crystal	space group	system	functional	formation enthalpy [eV]
NaLiNb2O6	R3	neutral lithium-on-niobium antisite (LiNb) (site 2 of 2), supercell size: 40 atoms, reference: pure elements	PET-OMat-S (machine-learned potential)	10.95
GaAl5As6	Pmm2	neutral missing aluminum atom (VAl) (site 2 of 3), supercell size: 24 atoms, reference: pure elements	PBE	3.75
Co2NiAl3	P-3m1	neutral cobalt-on-aluminum antisite (CoAl) (next to 6 Co and 2 Ni), supercell size: 36 atoms, reference: pure elements	PBE	1.65
TaNb3N4	Cm	neutral missing niobium atom (VNb) (site 2 of 3), supercell size: 24 atoms, reference: pure elements	PBEsol	3.58
Ti2CN	R-3m	neutral N vacancy, 28-atom cell, from the pure elements	MACE-MPA-0 (machine-learned potential)	2.75
Ge3Si5	P3m1	neutral missing germanium atom (VGe) (site 2 of 3), Si-rich limit, 32-atom supercell	PBEsol	3.25
TiNbC2	R-3m	neutral Nb-on-Ti antisite, 28-atom cell, from the pure elements	MACE-MPA-0 (machine-learned potential)	0.69
In2Ga2AsSb3	P1	neutral missing gallium atom (VGa) (next to 4 Sb), supercell size: 32 atoms, reference: pure elements	r2SCAN	2.45